{"formula": "Au₄Y₃Ge₂", "sg": "C2/m", "xc": "DFT-r2SCAN", "yttrium 4d density of states at the Fermi energy per eV per yttrium atom": 0.38, "gold 5d density of states at the Fermi energy per eV per gold atom": 0.053, "germanium 4s density of states at the Fermi energy per eV per germanium atom": 0.011, "germanium 4p density of states at the Fermi energy per eV per germanium atom": 0.32}
{"formula": "AlV₂Ta", "sg": "P4/mmm", "xc": "DFT-r2SCAN", "remark": "metallic, and in good metals electrons carry most of the heat", "ratio of bulk modulus to shear modulus": 1.54, "longitudinal wave speed c_L [km s⁻¹]": 5.71, "shear-wave speed c_s [km s⁻¹]": 3.37, "average acoustic velocity [km s⁻¹]": 3.73, "Debye temperature [K]": 446, "minimum lattice thermal conductivity [W/m·K]": 1.1}